interstitial O in amorphous In-Ga-Zn oxide (In:Ga:Zn = 3:2:1) (mean over sites) was studied in HSE06 (relaxed in HSE06) + transition-state theory with r2SCAN prefactors (remark: a learned potential made the glass; not checked against measurements; it may sooner change its charge at some sites; a lower hop is often missed), where its log10 of the lowest-barrier hop's rate per second (charge -2, the spare oxide ion moves on, at 100 °C) equals 2.2, its log10 of the lowest-barrier hop's rate per second (charge -2, the spare oxide ion moves on, at 250 °C) equals 5.2 and its log10 of the lowest-barrier hop's rate per second (charge -2, the spare oxide ion moves on, at 400 °C) equals 6.9. one Cl atom replacing one O atom in amorphous In-Ga-Zn oxide (In:Ga:Zn atomic ratio 5:1:3) (per-site values, averaged) was studied in HSE06 + transition-state theory with r2SCAN prefactors (remark: a learned potential made the glass; not checked against measurements; a lower hop is often missed; one hop doesn't show how mobile it is), where its log10 of the lowest-barrier hop's rate per second (charge +1, Cl moves to another place, at 100 °C) equals -4.3, its log10 of the lowest-barrier hop's rate per second (charge +1, Cl moves to another place, at 250 °C) equals 0.6 and its log10 of the lowest-barrier hop's rate per second (charge +1, Cl moves to another place, at 400 °C) equals 3.3. V_O in a-In-W-Zn-O (In:W:Zn = 3:1:2) (per-site values, averaged) was studied in HISS + transition-state theory with r2SCAN prefactors (remark: a learned potential made the glass; not checked against measurements), where its log10 of the lowest-barrier hop's rate per second (charge +2, the vacancy moves, at 100 °C) equals 3.6, its log10 of the lowest-barrier hop's rate per second (charge +2, the vacancy moves, at 250 °C) equals 6.4 and its log10 of the lowest-barrier hop's rate per second (charge +2, the vacancy moves, at 400 °C) equals 7.9. V_O in a-In-Al-O (In:Al = 2:1) (per-site values, averaged) was studied in HSE06 (relaxed in HSE06) + transition-state theory with r2SCAN prefactors (remark: a learned potential made the glass; not checked against measurements), where its log10 of the lowest-barrier hop's rate per second (charge +2, the vacancy moves, at 100 °C) equals 5.3 and its log10 of the lowest-barrier hop's rate per second (charge +2, the vacancy moves, at 250 °C) equals 7.5. an O vacancy holding two H in amorphous In-Ga-Zn oxide (In:Ga:Zn = 1:3:6) (mean over sites) was studied in HISS + transition-state theory with r2SCAN prefactors (remark: a learned potential made the glass; not checked against measurements; a larger cell would probably lower r2SCAN's barrier at some sites), where its log10 of the lowest-barrier hop's rate per second (charge 0, from two H on metals to H2, at 100 °C) equals -5.4, its log10 of the lowest-barrier hop's rate per second (charge 0, from two H on metals to H2, at 250 °C) equals 0.0 and its log10 of the lowest-barrier hop's rate per second (charge 0, from two H on metals to H2, at 400 °C) equals 2.9. Within HISS + transition-state theory with r2SCAN prefactors, H_i in a-In-Zn-O (In:Zn = 1:1) (per-site values, averaged) (remark: a learned potential made the glass; not checked against measurements; leaves out hops that are too fast for the theory, which lowers the mean) is found to have a log10 of the lowest-barrier hop's rate per second (charge +1, the proton moves to another O, at 400 °C) of 7.6. Within HISS + transition-state theory with r2SCAN prefactors, H_i in a-In-Si-O (In:Si = 5:1) (per-site values, averaged) (remark: a learned potential made the glass; not checked against measurements; in r2SCAN it would probably ionise first at some sites) is found to have a log10 of the lowest-barrier hop's rate per second (charge -1, H moves among the metals, at 100 °C) of 2.0, a log10 of the lowest-barrier hop's rate per second (charge -1, H moves among the metals, at 250 °C) of 5.2 and a log10 of the lowest-barrier hop's rate per second (charge -1, H moves among the metals, at 400 °C) of 6.9. Within DD-PBE0 + transition-state theory with r2SCAN prefactors, H_i in a-In-Nb-O (In:Nb = 5:1) (per-site values, averaged) (remark: a learned potential made the glass; not checked against measurements; in r2SCAN it would probably ionise first at some sites) is found to have a log10 of the lowest-barrier hop's rate per second (charge -1, H moves among the metals, at 100 °C) of 0.2, a log10 of the lowest-barrier hop's rate per second (charge -1, H moves among the metals, at 250 °C) of 3.8 and a log10 of the lowest-barrier hop's rate per second (charge -1, H moves among the metals, at 400 °C) of 5.8. Within r2SCAN + transition-state theory, an interstitial N₂ molecule in amorphous In-Ga-Zn oxide (In:Ga:Zn = 4:2:3) (averaged over sites neighbouring voids) (remark: a learned potential made the glass; not checked against measurements; a lower hop is often missed; one hop doesn't show how mobile it is) is found to have a log10 of the lowest-barrier hop's rate per second (charge 0, N2 moves to another place, at 100 °C) of -13.3, a log10 of the lowest-barrier hop's rate per second (charge 0, N2 moves to another place, at 250 °C) of -5.9 and a log10 of the lowest-barrier hop's rate per second (charge 0, N2 moves to another place, at 400 °C) of -1.8. Within HSE06 + transition-state theory with r2SCAN prefactors, an O vacancy holding one H in amorphous In-W oxide (In:W = 5:1) (per-site values, averaged) (remark: a learned potential made the glass; not checked against measurements; in r2SCAN it would probably ionise first at some sites) is found to have a log10 of the lowest-barrier hop's rate per second (charge +1, H moves among the metals, at 100 °C) of -3.5, a log10 of the lowest-barrier hop's rate per second (charge +1, H moves among the metals, at 250 °C) of 1.4 and a log10 of the lowest-barrier hop's rate per second (charge +1, H moves among the metals, at 400 °C) of 4.1. Within HSE06 (relaxed in HSE06) + transition-state theory with r2SCAN prefactors, an O vacancy in amorphous In-Zn oxide (In:Zn = 5:1) (mean over sites) (remark: a learned potential made the glass; not checked against measurements; leaves out hops that are too fast for the theory, which lowers the mean) is found to have a log10 of the lowest-barrier hop's rate per second (charge +2, the vacancy moves, at 250 °C) of 7.4 and a log10 of the lowest-barrier hop's rate per second (charge +2, the vacancy moves, at 400 °C) of 8.6. Within HISS + transition-state theory with r2SCAN prefactors, O_i in a-Ga-Zn-O (Ga:Zn = 5:1) (per-site values, averaged) (remark: a learned potential made the glass; not checked against measurements; a lower hop is often missed) is found to have a log10 of the lowest-barrier hop's rate per second (charge -2, the spare oxide ion moves on, at 100 °C) of -2.5, a log10 of the lowest-barrier hop's rate per second (charge -2, the spare oxide ion moves on, at 250 °C) of 2.1 and a log10 of the lowest-barrier hop's rate per second (charge -2, the spare oxide ion moves on, at 400 °C) of 4.6. Within HISS + transition-state theory with r2SCAN prefactors, amorphous gallium zinc oxide (2:1 Ga:Zn) with one O replaced by Cl (per-site values, averaged) (remark: a learned potential made the glass; not checked against measurements; a lower hop is often missed; one hop doesn't show how mobile it is) is found to have a log10 of the lowest-barrier hop's rate per second (charge +1, Cl moves to another place, at 100 °C) of -13.1, a log10 of the lowest-barrier hop's rate per second (charge +1, Cl moves to another place, at 250 °C) of -5.6 and a log10 of the lowest-barrier hop's rate per second (charge +1, Cl moves to another place, at 400 °C) of -1.4. Within r2SCAN + transition-state theory, oxygen interstitial (O_i) in low-density amorphous InGaZnO₄, density 5.53 g/cc (per-site values, averaged) (remark: a learned potential made the glass; not checked against measurements; it may sooner change its charge at some sites; a lower hop is often missed) is found to have a log10 of the lowest-barrier hop's rate per second (charge -2, the spare oxide ion moves on, at 100 °C) of -0.2, a log10 of the lowest-barrier hop's rate per second (charge -2, the spare oxide ion moves on, at 250 °C) of 3.6 and a log10 of the lowest-barrier hop's rate per second (charge -2, the spare oxide ion moves on, at 400 °C) of 5.6. Within HSE06 + transition-state theory with r2SCAN prefactors, V_O in a-In-Ge-O (In:Ge = 5:1) (per-site values, averaged) (remark: a learned potential made the glass; not checked against measurements; leaves out hops that are too fast for the theory, which lowers the mean) is found to have a log10 of the lowest-barrier hop's rate per second (charge +2, the vacancy moves, at 100 °C) of 4.1, a log10 of the lowest-barrier hop's rate per second (charge +2, the vacancy moves, at 250 °C) of 6.6 and a log10 of the lowest-barrier hop's rate per second (charge +2, the vacancy moves, at 400 °C) of 8.0. molecular O₂ at an interstitial site in a-Ga-Zn-O (Ga:Zn atomic ratio 1:5) (averaged over sites neighbouring voids) was studied in HSE06 + transition-state theory with r2SCAN prefactors (remark: a learned potential made the glass; not checked against measurements; it may sooner change its charge at most sites; a lower hop is often missed; one hop doesn't show how mobile it is), where its log10 of the lowest-barrier hop's rate per second (charge 0, O2 moves to another place, at 100 °C) equals -10.5, its log10 of the lowest-barrier hop's rate per second (charge 0, O2 moves to another place, at 250 °C) equals -3.9 and its log10 of the lowest-barrier hop's rate per second (charge 0, O2 moves to another place, at 400 °C) equals -0.2. Within DD-PBE0 + transition-state theory with r2SCAN prefactors, an O vacancy holding one H in amorphous In-Sn-Zn oxide (In:Sn:Zn = 1:1:1) (mean over sites) (remark: a learned potential made the glass; not checked against measurements; in r2SCAN it would probably ionise first at some sites) is found to have a log10 of the lowest-barrier hop's rate per second (charge +1, from H on metal to a hydroxyl, at 100 °C) of -2.0, a log10 of the lowest-barrier hop's rate per second (charge +1, from H on metal to a hydroxyl, at 250 °C) of 2.4 and a log10 of the lowest-barrier hop's rate per second (charge +1, from H on metal to a hydroxyl, at 400 °C) of 4.9. an O vacancy in amorphous In-Ga oxide (In:Ga = 1:5) (mean over sites) was studied in HSE06 (relaxed in HSE06) + transition-state theory with r2SCAN prefactors (remark: a learned potential made the glass; not checked against measurements; only 16 of 32 sites gave a value; in r2SCAN it would probably ionise first at most sites; a larger cell would probably lower r2SCAN's barrier at most sites), where its log10 of the lowest-barrier hop's rate per second (charge 0, the vacancy moves, at 400 °C) equals -0.7. H at an interstitial site in amorphous In-Ga-Mg oxide (In:Ga:Mg = 1:1:1 at. ratio) (per-site values, averaged) was studied in DD-PBE0 + transition-state theory with r2SCAN prefactors (remark: a learned potential made the glass; not checked against measurements; in r2SCAN it would probably ionise first at some sites), where its log10 of the lowest-barrier hop's rate per second (charge -1, H moves among the metals, at 100 °C) equals 1.5, its log10 of the lowest-barrier hop's rate per second (charge -1, H moves among the metals, at 250 °C) equals 4.8 and its log10 of the lowest-barrier hop's rate per second (charge -1, H moves among the metals, at 400 °C) equals 6.7. F at an interstitial site in amorphous In-Ga-Zn oxide (In:Ga:Zn = 1:2:1 at. ratio) (per-site values, averaged) was studied in DD-PBE0 + transition-state theory with r2SCAN prefactors (remark: a learned potential made the glass; not checked against measurements; a lower hop is often missed; one hop doesn't show how mobile it is), where its log10 of the lowest-barrier hop's rate per second (charge -1, F moves to another place, at 100 °C) equals 0.1, its log10 of the lowest-barrier hop's rate per second (charge -1, F moves to another place, at 250 °C) equals 3.7 and its log10 of the lowest-barrier hop's rate per second (charge -1, F moves to another place, at 400 °C) equals 5.7. Within HSE06 (relaxed in HSE06) + transition-state theory with r2SCAN prefactors, one Cl atom replacing one O atom in amorphous In-Ga-Zn oxide (In:Ga:Zn atomic ratio 2:2:1) (per-site values, averaged) (remark: a learned potential made the glass; not checked against measurements; a lower hop is often missed; one hop doesn't show how mobile it is) is found to have a log10 of the lowest-barrier hop's rate per second (charge +1, Cl moves to another place, at 100 °C) of -2.2, a log10 of the lowest-barrier hop's rate per second (charge +1, Cl moves to another place, at 250 °C) of 2.3 and a log10 of the lowest-barrier hop's rate per second (charge +1, Cl moves to another place, at 400 °C) of 4.8. H at an interstitial site in amorphous In-Si-Zn oxide (In:Si:Zn = 3:1:2 at. ratio) (per-site values, averaged) was studied in DD-PBE0 + transition-state theory with r2SCAN prefactors (remark: a learned potential made the glass; not checked against measurements), where its log10 of the lowest-barrier hop's rate per second (charge +1, the proton moves to another O, at 100 °C) equals 4.8, its log10 of the lowest-barrier hop's rate per second (charge +1, the proton moves to another O, at 250 °C) equals 7.2 and its log10 of the lowest-barrier hop's rate per second (charge +1, the proton moves to another O, at 400 °C) equals 8.6. V_O in a-In-Sn-Zn-O (In:Sn:Zn = 4:1:1) (per-site values, averaged) was studied in HISS + transition-state theory with r2SCAN prefactors (remark: a learned potential made the glass; not checked against measurements; leaves out hops that are too fast for the theory, which lowers the mean), where its log10 of the lowest-barrier hop's rate per second (charge +2, the vacancy moves, at 100 °C) equals 2.4, its log10 of the lowest-barrier hop's rate per second (charge +2, the vacancy moves, at 250 °C) equals 5.5 and its log10 of the lowest-barrier hop's rate per second (charge +2, the vacancy moves, at 400 °C) equals 7.2. Within HISS + transition-state theory with r2SCAN prefactors, Cl at an interstitial site in amorphous In-Ga-Zn oxide (In:Ga:Zn = 2:1:1 at. ratio) (per-site values, averaged) (remark: a learned potential made the glass; not checked against measurements; a lower hop is often missed; one hop doesn't show how mobile it is) is found to have a log10 of the lowest-barrier hop's rate per second (charge -1, Cl moves to another place, at 100 °C) of -10.0, a log10 of the lowest-barrier hop's rate per second (charge -1, Cl moves to another place, at 250 °C) of -3.3 and a log10 of the lowest-barrier hop's rate per second (charge -1, Cl moves to another place, at 400 °C) of 0.4.